Computed values

compound, space group, system, functional, result
MnAg3, Pmm2, -, DFT (r2SCAN), density of states within about 0.2 eV of the Fermi level 0.426 states/eV per atom; spin polarisation near the Fermi level -32.36 %; largest spin moment on one atom 4.114 μB
ZrMoN2, R-3m, at 10 GPa, DFT (PBEsol), density of states within about 0.2 eV of the Fermi level 0.505 states/eV per atom; mean Fermi velocity 5.127 10⁵ m/s